Simulation summary

perovskite SrTiO3 with 1 La for Sr and 1 Al for Ti in 4 formula units, lowest arrangement found, stress-free; r2SCAN+rVV10 (remark: not checked against measurements); energy with respect to 0.75 SrTiO3 + 0.25 LaAlO3 in their perovskite phases: 36.7 meV per formula unit